Simulation summary

- orthorhombic ordered InP0.25As0.25Sb0.5 (space group Amm2): PET-MAD-S 1.6 (machine-learned potential) formation energy -0.27 eV per atom
- trigonal Sn2TiS5Se (space group P3m1): MACE-MPA-0+D3(BJ) (machine-learned potential) formation energy -0.77 eV per atom
- tetragonal ordered In0.5Ga0.5Sb0.25As0.75 (space group P4mm): PBEsol formation energy 0.00 eV per atom
- Mg4TaNbN6 (space group C2): HSE06 formation energy -1.14 eV per atom
- rock salt gallium arsenide (space group Fm-3m): PBEsol formation energy -0.05 eV per atom [lab value: GaAs (F-43m): formation enthalpy = -71 kJ/mol (298 K)]
- orthorhombic PtPdLa2 (space group Amm2): HSE06 (remark: doubtful: it includes the strain energy of another functional's geometry) formation energy -1.13 eV per atom
- triclinic ordered AuPSe1.5S0.5 (space group P1): HSE06+D3(BJ) formation energy -0.01 eV per atom
- orthorhombic VNbS5 (space group Pnma): HSE06 formation energy -0.57 eV per atom
- Cd2Zn5S4Se3 (space group R3m): PET-OMAD-S (machine-learned potential) formation energy -0.68 eV per atom
- rhombohedral ordered In0.75Al0.25As0.25Sb0.75 (space group R3m): HSE06 formation energy -0.25 eV per atom
- orthorhombic Ra2SO (space group Imm2): LDA (remark: doubtful: it includes the strain energy of another functional's geometry) formation energy -2.23 eV per atom
- rhombohedral RbCl (rubidium chloride) (space group R3m): BLYP formation energy -2.18 eV per atom [lab value: RbCl (Fm-3m): formation enthalpy = -435.4 kJ/mol (298 K)]
- trigonal PtLaAsO6 (space group P312): OFR2 formation energy -1.81 eV per atom
- monoclinic V3S5Se (space group Cm): rVV10 formation energy -0.93 eV per atom
- orthorhombic CuAl2 (copper dialuminide) (space group Immm): RPA@r2SCAN (remark: doubtful: it includes the strain energy of another functional's geometry) formation energy -0.05 eV per atom [lab value: CuAl2 (I4/mcm): formation enthalpy = -9.75 kcal/mol, or -0.141 eV/atom (298 K)]
- Rb2AuCuTe2 (space group C2/m): SOGGA11 formation energy -0.63 eV per atom
- monoclinic Ga2ZnSe3S (space group Cm): r2SCAN+D4 formation energy -0.80 eV per atom
- La2PTe (space group R-3m): r2SCAN+SOC formation energy -1.91 eV per atom
- Ru2GaAl (space group P4/mmm): vdW-DF-cx formation energy -0.46 eV per atom
- rhombohedral Cu2TeI6 (space group R-3): rVV10 formation energy -0.46 eV per atom
- trigonal ZrLaPO6 (space group P312): RPA@r2SCAN formation energy -3.01 eV per atom
- tetragonal ordered AgIn0.5Ga0.5Te2 (space group I-42m): PET-OMat-S (machine-learned potential) formation energy -0.28 eV per atom
- orthorhombic Lu2PbO4 (space group Cmcm): r2SCAN formation energy -3.00 eV per atom
- tetragonal AlMn2Si (space group I4mm): PBEsol formation energy -0.32 eV per atom